DFT results

According to EAM (force field), Cu5Co2PtNi6 (space group Cm) has a ΘD (elastic) of 373.3 K.
According to DFT (PBEsol), Cr4Al3 (space group I4/mmm) has a density of states within about 0.4 eV of the Fermi energy of 0.577 states/eV per atom, an electron spin polarization in an energy window around EF of -0.79 % and a highest spin moment of any atom of 0.783 Bohr magnetons.
In the lab, undoped GaS (P63/mmc) shows a band gap of 2.5 eV. According to rVV10, a Zn substitutional on S (ZnS) in 2H-GaS (with 6.25% zinc) has a calculated widest band gap in the vicinity of the Fermi level of 0.326 eV and a calculated E_LUMO − E_HOMO of 0.000 eV.
At the DFT (PBEsol) level, a Ni substitutional on Hf (NiHf) in cubic Hf3N4 (site fraction 1/12) (remark: doubtful: the moment doesn't fit the electron count, so bands are partly filled on this k-mesh) shows a calculated E_LUMO − E_HOMO of 0.000 eV.
According to r2SCAN meta-GGA, monoclinic MgZn3S4 (magnesium zinc sulfide) (space group #8) has an a of 14.28 Å, a lattice parameter b of 3.857 Å and a unit-cell edge length c of 6.686 Å.
At the rigid-ion Morse (force field) level, rhombohedral BaSrTi2O6 (barium strontium titanium oxide) (space group #160) (remark: doubtful) shows a ΘD (elastic) of 580.5 K.
At the r2SCAN meta-GGA level, vacancy-ordered double perovskite Rb2SnBr6 (space group #225) shows an atomic volume of 34.6 Å^3/atom.
At the EAM (force field) level, orthorhombic Ti6W3CoNi2 intermetallic (space group #65) shows an atomic volume of 15.6 Å^3/atom.
According to MS-B86bl, neutral Hf on the Ti site (HfTi) in cubic HfTiMn4 intermetallic (space group #216) (supercell size: 24 atoms) (remark: doubtful) has a density of states within about 0.4 eV of the Fermi energy of 0.879 states/eV per atom, an electron spin polarization in an energy window around EF of 23.78 %, a net magnetic moment of the simulation cell (spin only) of 12.43 Bohr magnetons and a highest spin moment of any atom of 1.099 Bohr magnetons.
According to DFT (PBEsol), a (110) slab of cubic CuInSn intermetallic (space group #216) (8.9-Å-thick slab) (remark: doubtful) has a work function of 4.32 eV.
At the rev-vdW-DF2 level, NaTaOCl4 (space group C2/m) (remark: doubtful) shows a harmonic average of the effective mass of holes over crystal directions of 2.036 mₑ.
At the PBEsol+SOC level, tetragonal LaPtGa2Al4 intermetallic (space group #123) shows an atomic volume of 18.6 Å^3/atom.
At the r²SCAN+SOC level, a (001) slab of tetragonal K2UO4 (potassium uranium oxide) (space group #139) (19.8-Å-thick slab) shows an electron affinity (EA) of 1.95 eV.
According to SG4, the (100) surface of ScZrS (space group P4/nmm) (9.0 Å film) has a work function of 3.19 eV.
At the r2SCAN meta-GGA level, a (100) slab of monoclinic MoRuGe4 (molybdenum ruthenium germanide) (space group #11) (6.3-Å-thick slab) shows a mean nearest-neighbour distance of 2.556 Å, a separation of the film's two opposite outermost atomic planes of 5.311 Å and a shortest nearest-neighbor distance of 2.499 Å.
According to DFT (PBEsol), a La substitutional on Y (LaY) in hexagonal Y3Sc2Sb3 (yttrium scandium antimonide) (space group #193) (with 5.56% lanthanum) has a density of states within about 0.4 eV of the Fermi energy of 0.822 states/eV per atom.
At the OFR2 level, a neutral Pd vacancy (site 4 of 5) in MgMnPd14 (space group P4/mmm) (32-atom cell) (remark: doubtful) shows a net magnetic moment of the simulation cell (spin only) of 11.13 Bohr magnetons.
According to DFT (PBEsol), a neutral B interstitial defect (B_{i}) in cubic UGa3 intermetallic (space group #221) (supercell size: 32 atoms) has a density of states within about 0.4 eV of the Fermi energy of 1.222 states/eV per atom, a net magnetic moment of the simulation cell (spin only) of 0.000 Bohr magnetons and a highest spin moment of any atom of 1.935 Bohr magnetons.
According to HSE06 hybrid DFT, a (010) slab of orthorhombic Hg2Zn3S5 (mercury zinc sulfide) (space group #44) (9.9-Å-thick slab) has an ionisation energy of 6.23 eV.
At the BEEF-vdW level, a (100) slab of tetragonal LaPd6Te2 (lanthanum palladium telluride) (space group #107) (8.2-Å-thick slab) (remark: doubtful: it includes the strain energy of another functional's geometry) shows an E_surf of 0.85 J m⁻².
According to DFT (PBEsol), the (110) surface of Fe2Co (space group I4/mmm) (9.9 Å film) has a density of states within about 0.2 eV of the Fermi energy of 0.714 states/eV per atom, an electron spin polarization in an energy window around EF of -49.33 % and a highest spin moment of any atom of 2.781 Bohr magnetons.
According to PET-OMAD-S+D3(BJ) (machine-learned potential), rhombohedral Cs4MgP2 (cesium magnesium phosphide) (space group #166) has a heat of formation of -0.36 eV/atom.
At the MACE-MPA-0+D3(BJ) (machine-learned potential) level, orthorhombic ScAgSnS4 (scandium silver tin sulfide) (space group #74) shows a bulk modulus B of 76 GPa.
According to r2SCAN meta-GGA, neutral interstitial vanadium in trigonal SrVZnF6 (strontium vanadium zinc fluoride) (space group #149) (supercell size: 27 atoms) has a maximum atomic displacement in the host lattice of 2.137 Å.
According to DFT (PBEsol), Hf2MoPtSi2 (space group Pmn21) has a lowest optical phonon frequency at Γ (imaginary shown as negative) of 85.33 cm-1.
According to rev-vdW-DF2, a (110) slab of orthorhombic Ta3MoSi2 (tantalum molybdenum silicide) (space group #42) (8.7-Å-thick slab) has a work function of 4.27 eV.
At the r2SCAN meta-GGA level, a neutral N vacancy in MgZr3N (space group Pmmm) (30-atom cell, from the pure elements) shows a defect formation enthalpy ΔHf of 4.39 eV.
At the HSE06 hybrid DFT level, a neutral C interstitial defect (C_{i}) in tetragonal NpNi2Si2 (neptunium nickel silicide) (space group #139) (supercell size: 40 atoms) (remark: doubtful: the result may have an error that comes from the set-up or the analysis) shows a highest spin moment of any atom of 3.355 Bohr magnetons.
At the r2SCAN meta-GGA level, orthorhombic Ga4AlPSb4 (space group #44) (remark: doubtful) shows an electron effective mass m* of 0.06 mₑ.
According to WC, a (100) slab of monoclinic Rb2BaSn2Se4 (rubidium barium tin selenide) (space group #12) (8.1-Å-thick slab) (remark: doubtful: it includes the strain energy of another functional's geometry) has an E_surf of 0.20 J m⁻².
At the HSE06 hybrid DFT level, a neutral Ir vacancy (site 2 of 2) in Ir3CuAl4 (space group P4/mmm) (32-atom cell) shows a density of states within about 0.4 eV of the Fermi energy of 0.173 states/eV per atom.
At the r2SCAN meta-GGA level, Al substituting for Se in BiSeO3Cl (space group P212121) (1 in 4) shows a net magnetic moment of the simulation cell (spin only) of 1 Bohr magnetons and a highest spin moment of any atom of 0.259 Bohr magnetons.